Simulation summary

## an O vacancy with added H near the interface of amorphous HfO2 on amorphous InGaZn4O7, 0.9 Å into the amorphous InGaZn4O7 from interface 2
hybrid DFT (HSE06) results
remark: one site in one model; the glass itself may hold the carrier; the passivant doesn't stay bonded at the defect; a nearby site is lower; a lower state of another sort isn't counted; includes a wider rearrangement of the stack; its depth differs with its charge; this method missed its lab check
thermodynamic charge-state transition energy (+3/+2) measured from the valence band top of amorphous InGaZn$_{4}$O$_{7}$: 0.28 eV

## oxygen vacancy with 2 incorporated hydrogen atoms near the interface of amorphous Al$_{2}$O$_{3}$ on amorphous InGaZn$_{4}$O$_{7}$, 2.2 Å into the amorphous InGaZn4O7 from interface 1
TASK results
remark: one site in one model; one charge is only metastable; the glass itself may hold the carrier; the same calculation in HSE06 missed its lab check
thermodynamic charge-state transition energy (+1/0) measured from the valence band top of amorphous InGaZn$_{4}$O$_{7}$: -0.25 eV